| crystal | symmetry | method | result |
|---|---|---|---|
| Ga12TeS5Se6 | P31m | PBE+D3(BJ) | ρ 4.642 g cm⁻³; average nearest-neighbor distance ⟨dNN⟩ 2.429 Å; unit cell dimension a 6.462 Å; c-axis lattice parameter 15.81 Å; average distance from Te to its 3 nearest neighbors 2.643 Å; average distance from S to its 3 nearest neighbors 2.380 Å |
| ordered Na0.5Li0.5Ta0.5Nb0.5O3 | C2 | GGA-PBE | ρ 4.963 g cm⁻³; average nearest-neighbor distance ⟨dNN⟩ 2.003 Å; unit cell dimension a 5.178 Å; b lattice parameter 9.736 Å; c-axis lattice parameter 5.377 Å; angle β between the conventional lattice vectors a and c 99.27 ° |
| In4GaP2As3 | Imm2 | GGA-PBEsol | ρ 5.237 g cm⁻³; average nearest-neighbor distance ⟨dNN⟩ 2.504 Å; unit cell dimension a 4.185 Å; b lattice parameter 20.91 Å; c-axis lattice parameter 5.911 Å; average distance from Ga to its 4 nearest neighbors 2.433 Å |
| CoRu3Si8 | Pm-3m | GGA-PBEsol | ρ 5.706 g cm⁻³; average nearest-neighbor distance ⟨dNN⟩ 2.321 Å; unit cell dimension a 5.548 Å; average distance from Co to its 8 nearest neighbors 2.279 Å; average distance from Ru to its 8 nearest neighbors 2.446 Å |
| LuYIr6B3C | P-6m2 | GGA-PBE | ρ 15.12 g cm⁻³; average nearest-neighbor distance ⟨dNN⟩ 2.357 Å; unit cell dimension a 5.407 Å; c-axis lattice parameter 6.342 Å; average distance from B to its 6 nearest neighbors 2.236 Å; average distance from C to its 6 nearest neighbors 2.192 Å |
| PbGeSi4C4Sn2 | Cm | GGA-PBEsol | ρ 5.538 g cm⁻³; average nearest-neighbor distance ⟨dNN⟩ 2.058 Å; unit cell dimension a 20.37 Å; b lattice parameter 3.213 Å; c-axis lattice parameter 6.210 Å; angle β between the conventional lattice vectors a and c 90.78 ° |
| ordered In0.75Al0.125Ga0.125P | Pm | GGA-PBEsol | ρ 4.454 g cm⁻³; average nearest-neighbor distance ⟨dNN⟩ 2.471 Å; unit cell dimension a 7.066 Å; b lattice parameter 4.084 Å; c-axis lattice parameter 13.56 Å; angle β between the conventional lattice vectors a and c 100.0 ° |
| ordered HfS1.25Se0.5Te0.25 | Cm | GGA-PBE | ρ 6.391 g cm⁻³; average nearest-neighbor distance ⟨dNN⟩ 2.604 Å; unit cell dimension a 12.86 Å; b lattice parameter 7.544 Å; c-axis lattice parameter 7.506 Å; angle β between the conventional lattice vectors a and c 124.2 ° |